{"formula": "Al_Ta in the TiN(001)/a-Ta₂O₅/TiN(001) stack with 5.2 excess O per nm²", "case": "2.8 Å from the outermost atomic plane of the electrode at interface 1, coordinated by 1 N and 6 O, 8.6×10¹³ cm⁻²", "xc": "PBEsol", "remark": "one site in one model; includes a wider rearrangement of the stack; only its sign was checked against measurements", "ΔΦe, positive for increasing effective work function [eV]": -0.03}
{"formula": "Al_Ti in the TiN(001)/a-ZrO₂/TiN(001) stack with 5.2 excess O per nm²", "case": "interface 1, electrode-side interfacial plane, coordination 5 N + 1 O, 8.6×10^13 cm^-2", "xc": "r2SCAN", "remark": "one site in one model; another form of the defect shifts it differently; only its sign was checked against measurements", "ΔΦe, positive for increasing effective work function [eV]": 0.04}
{"formula": "Si-substituted Ti site in an a-HfO₂ layer stack contacted by TiN(001) electrodes", "case": "interface 1, electrode-side interfacial plane, coordination 5 N + 1 O, 8.6×10^13 cm^-2", "xc": "LAK", "remark": "one site in one model; only its sign was checked against measurements", "ΔΦe, positive for increasing effective work function [eV]": -0.09}